## PbCa₃ (space group Pm-3m, cubic), (110) plane strained biaxially by -2%
r²SCAN results
remark: doubtful: the average over energy may be far from the value at the Fermi level itself, and can even change the other way
D(E) averaged from about 0.2 eV below to about 0.2 eV above EF: 0.258 states/eV per atom
mean Fermi speed: 1.755 10⁵ m/s